Simulation summary

CH$_3$ adsorbed on Si-terminated PtSi(011) (axes b < a < c) | detailed balance with unit sticking on r2SCAN+rVV10//rev-vdW-DF2 (remark: the same calculation in rev-vdW-DF2 missed its lab check on binding energies) | log10 of the thermal desorption rate constant k$_{des}$ in s⁻¹ at 200 °C -15.2 | log10 of the thermal desorption rate constant k$_{des}$ in s⁻¹ at 300 °C -9.8 | log10 of the thermal desorption rate constant k$_{des}$ in s⁻¹ at 400 °C -6.0
CH$_3$CHCHC(CH$_3$)O adspecies on the Al termination of RuAl(100) | detailed balance with unit sticking on rev-vdW-DF2 (remark: this method missed its lab check on binding energies) | log10 of the thermal desorption rate constant k$_{des}$ in s⁻¹ at 200 °C -9.4 | log10 of the thermal desorption rate constant k$_{des}$ in s⁻¹ at 300 °C -4.4 | log10 of the thermal desorption rate constant k$_{des}$ in s⁻¹ at 400 °C -1.0
C$_2$H$_4$ on N/Ti-terminated TiN(100) | detailed balance with unit sticking on rev-vdW-DF2 (remark: this method missed its lab check on binding energies) | log10 of the thermal desorption rate constant k$_{des}$ in s⁻¹ at 200 °C 11.3 | log10 of the thermal desorption rate constant k$_{des}$ in s⁻¹ at 300 °C 11.9 | log10 of the thermal desorption rate constant k$_{des}$ in s⁻¹ at 400 °C 12.3
HCHO adsorbed on Pt(111) | detailed balance with unit sticking on rev-vdW-DF2 (remark: this method missed its lab check on binding energies) | log10 of the thermal desorption rate constant k$_{des}$ in s⁻¹ at 200 °C 10.7 | log10 of the thermal desorption rate constant k$_{des}$ in s⁻¹ at 300 °C 11.8 | log10 of the thermal desorption rate constant k$_{des}$ in s⁻¹ at 400 °C 12.5
CH$_4$ on N-terminated ε-TaN(10$\bar{1}$1) | detailed balance with unit sticking on rev-vdW-DF2 (remark: this method missed its lab check on binding energies) | log10 of the thermal desorption rate constant k$_{des}$ in s⁻¹ at 200 °C 10.2 | log10 of the thermal desorption rate constant k$_{des}$ in s⁻¹ at 300 °C 10.8 | log10 of the thermal desorption rate constant k$_{des}$ in s⁻¹ at 400 °C 11.2
CuI on the (111) surface of copper | detailed balance with unit sticking on optB88-vdW//rev-vdW-DF2 (remark: the same calculation in rev-vdW-DF2 missed its lab check on binding energies) | log10 of the thermal desorption rate constant k$_{des}$ in s⁻¹ at 200 °C -11.3 | log10 of the thermal desorption rate constant k$_{des}$ in s⁻¹ at 300 °C -6.6 | log10 of the thermal desorption rate constant k$_{des}$ in s⁻¹ at 400 °C -3.3
Al(CH2CHCH2)(CH3)2 adsorbed on Al/Ir-terminated IrAl(110) | detailed balance with unit sticking on rev-vdW-DF2 (remark: this method missed its lab check on binding energies; some starts fell apart, so it may be short-lived) | log10 of the thermal desorption rate constant k$_{des}$ in s⁻¹ at 200 °C -9.4 | log10 of the thermal desorption rate constant k$_{des}$ in s⁻¹ at 300 °C -4.3 | log10 of the thermal desorption rate constant k$_{des}$ in s⁻¹ at 400 °C -0.7
HMe-amd adsorbed on Co(0001), HMe-amd: N,N'-dimethylacetamidine | detailed balance with unit sticking on optB88-vdW//rev-vdW-DF2 (remark: the same calculation in rev-vdW-DF2 missed its lab check on binding energies) | log10 of the thermal desorption rate constant k$_{des}$ in s⁻¹ at 200 °C 3.9 | log10 of the thermal desorption rate constant k$_{des}$ in s⁻¹ at 300 °C 6.6 | log10 of the thermal desorption rate constant k$_{des}$ in s⁻¹ at 400 °C 8.5
CH$_4$ adsorbed on the TiSi$_2$ (131) facet terminated by silicon and titanium (C54 structure, a axis shortest, c axis longest) | detailed balance with unit sticking on r2SCAN+rVV10//rev-vdW-DF2 (remark: the same calculation in rev-vdW-DF2 missed its lab check on binding energies) | log10 of the thermal desorption rate constant k$_{des}$ in s⁻¹ at 200 °C 9.2 | log10 of the thermal desorption rate constant k$_{des}$ in s⁻¹ at 300 °C 10.0 | log10 of the thermal desorption rate constant k$_{des}$ in s⁻¹ at 400 °C 10.5
CF$_3$CHO on the (211) surface of iridium | detailed balance with unit sticking on rev-vdW-DF2 (remark: this method missed its lab check on binding energies) | log10 of the thermal desorption rate constant k$_{des}$ in s⁻¹ at 200 °C -1.5 | log10 of the thermal desorption rate constant k$_{des}$ in s⁻¹ at 300 °C 1.9 | log10 of the thermal desorption rate constant k$_{des}$ in s⁻¹ at 400 °C 4.2
tmeda adsorbed on Ni(111), tmeda: tetramethylethylenediamine | detailed balance with unit sticking on rev-vdW-DF2 (remark: this method missed its lab check on binding energies) | log10 of the thermal desorption rate constant k$_{des}$ in s⁻¹ at 200 °C 3.2 | log10 of the thermal desorption rate constant k$_{des}$ in s⁻¹ at 300 °C 5.9 | log10 of the thermal desorption rate constant k$_{des}$ in s⁻¹ at 400 °C 7.9
HF bound to the silicon-terminated (10$\bar{1}$1) face of hexagonal-phase MoSi$_2$ | detailed balance with unit sticking on rev-vdW-DF2 (remark: this method missed its lab check on binding energies) | log10 of the thermal desorption rate constant k$_{des}$ in s⁻¹ at 200 °C 11.6 | log10 of the thermal desorption rate constant k$_{des}$ in s⁻¹ at 300 °C 11.9 | log10 of the thermal desorption rate constant k$_{des}$ in s⁻¹ at 400 °C 12.1
CH3Cl adsorbed on Co/Si-terminated CoSi2(110) | detailed balance with unit sticking on optB88-vdW//rev-vdW-DF2 (remark: the same calculation in rev-vdW-DF2 missed its lab check on binding energies) | log10 of the thermal desorption rate constant k$_{des}$ in s⁻¹ at 200 °C 9.5 | log10 of the thermal desorption rate constant k$_{des}$ in s⁻¹ at 300 °C 10.4 | log10 of the thermal desorption rate constant k$_{des}$ in s⁻¹ at 400 °C 11.0
CH2NH adsorbed on Ru(10-15) | detailed balance with unit sticking on r2SCAN+rVV10//rev-vdW-DF2 (remark: the same calculation in rev-vdW-DF2 missed its lab check on binding energies) | log10 of the thermal desorption rate constant k$_{des}$ in s⁻¹ at 200 °C -9.6 | log10 of the thermal desorption rate constant k$_{des}$ in s⁻¹ at 300 °C -4.9 | log10 of the thermal desorption rate constant k$_{des}$ in s⁻¹ at 400 °C -1.7
CH$_3$/β-Mo$_2$N(001) (mixed Mo/N termination) | detailed balance with unit sticking on optB88-vdW//rev-vdW-DF2 (remark: the same calculation in rev-vdW-DF2 missed its lab check on binding energies) | log10 of the thermal desorption rate constant k$_{des}$ in s⁻¹ at 200 °C -6.4 | log10 of the thermal desorption rate constant k$_{des}$ in s⁻¹ at 300 °C -2.4 | log10 of the thermal desorption rate constant k$_{des}$ in s⁻¹ at 400 °C 0.3
Si$_2$Cl$_6$ adsorbed on Si-terminated IrSi(011) (axes b < a < c) | detailed balance with unit sticking on r2SCAN+rVV10//rev-vdW-DF2 (remark: the same calculation in rev-vdW-DF2 missed its lab check on binding energies) | log10 of the thermal desorption rate constant k$_{des}$ in s⁻¹ at 200 °C 10.5 | log10 of the thermal desorption rate constant k$_{des}$ in s⁻¹ at 300 °C 11.5 | log10 of the thermal desorption rate constant k$_{des}$ in s⁻¹ at 400 °C 12.2
CH$_3$I adspecies on the Si termination of TaSi$_2$(10$\bar{1}$2) | detailed balance with unit sticking on rev-vdW-DF2 (remark: this method missed its lab check on binding energies) | log10 of the thermal desorption rate constant k$_{des}$ in s⁻¹ at 200 °C 9.4 | log10 of the thermal desorption rate constant k$_{des}$ in s⁻¹ at 300 °C 10.4 | log10 of the thermal desorption rate constant k$_{des}$ in s⁻¹ at 400 °C 11.0
CH3NCH2 adsorbed on Sc/Si-terminated ScSi(010) (axes c < a < b) | detailed balance with unit sticking on RPBE//rev-vdW-DF2 (remark: the same calculation in rev-vdW-DF2 missed its lab check on binding energies; the program warned about an electronic state) | log10 of the thermal desorption rate constant k$_{des}$ in s⁻¹ at 200 °C 5.5 | log10 of the thermal desorption rate constant k$_{des}$ in s⁻¹ at 300 °C 7.5 | log10 of the thermal desorption rate constant k$_{des}$ in s⁻¹ at 400 °C 8.8
SiClI$_3$ adspecies on the Si termination of Mo$_3$Si(110) | detailed balance with unit sticking on rev-vdW-DF2 (remark: this method missed its lab check on binding energies; some starts fell apart, so it may be short-lived) | log10 of the thermal desorption rate constant k$_{des}$ in s⁻¹ at 200 °C -7.8 | log10 of the thermal desorption rate constant k$_{des}$ in s⁻¹ at 300 °C -3.5 | log10 of the thermal desorption rate constant k$_{des}$ in s⁻¹ at 400 °C -0.5
RuI$_3$* on mixed Ru/Si-terminated RuSi(110) (CsCl structure) | detailed balance with unit sticking on r2SCAN+rVV10//rev-vdW-DF2 (remark: the same calculation in rev-vdW-DF2 missed its lab check on binding energies) | log10 of the thermal desorption rate constant k$_{des}$ in s⁻¹ at 200 °C -37.8 | log10 of the thermal desorption rate constant k$_{des}$ in s⁻¹ at 300 °C -27.9 | log10 of the thermal desorption rate constant k$_{des}$ in s⁻¹ at 400 °C -20.9
SiBr4 adsorbed on Si-terminated TiSi(210) (axes b < c < a) | detailed balance with unit sticking on r2SCAN+rVV10//rev-vdW-DF2 (remark: the same calculation in rev-vdW-DF2 missed its lab check on binding energies) | log10 of the thermal desorption rate constant k$_{des}$ in s⁻¹ at 200 °C 9.0 | log10 of the thermal desorption rate constant k$_{des}$ in s⁻¹ at 300 °C 10.2 | log10 of the thermal desorption rate constant k$_{des}$ in s⁻¹ at 400 °C 11.1
Al(CH3)3 adsorbed on Rh(111) | detailed balance with unit sticking on rev-vdW-DF2 (remark: this method missed its lab check on binding energies) | log10 of the thermal desorption rate constant k$_{des}$ in s⁻¹ at 200 °C -5.2 | log10 of the thermal desorption rate constant k$_{des}$ in s⁻¹ at 300 °C -1.2 | log10 of the thermal desorption rate constant k$_{des}$ in s⁻¹ at 400 °C 1.6
CH$_3$I on Ni-terminated delta-Ni$_2$Si(100) (axes b < a < c) | detailed balance with unit sticking on optB88-vdW//rev-vdW-DF2 (remark: the same calculation in rev-vdW-DF2 missed its lab check on binding energies) | log10 of the thermal desorption rate constant k$_{des}$ in s⁻¹ at 200 °C 4.4 | log10 of the thermal desorption rate constant k$_{des}$ in s⁻¹ at 300 °C 6.2 | log10 of the thermal desorption rate constant k$_{des}$ in s⁻¹ at 400 °C 7.5
CH$_3$Cl on the (321) surface of molybdenum | detailed balance with unit sticking on optB88-vdW//rev-vdW-DF2 (remark: the same calculation in rev-vdW-DF2 missed its lab check on binding energies) | log10 of the thermal desorption rate constant k$_{des}$ in s⁻¹ at 200 °C 6.3 | log10 of the thermal desorption rate constant k$_{des}$ in s⁻¹ at 300 °C 7.8 | log10 of the thermal desorption rate constant k$_{des}$ in s⁻¹ at 400 °C 8.8